First-principles data

rhombohedral Cu₂CaSi (R3̄m, no. 166) by MS0 -> theoretical bandgap 0.00 eV
Sn4Se5 (I4/m) by hybrid DFT (HSE06) -> theoretical bandgap 0.00 eV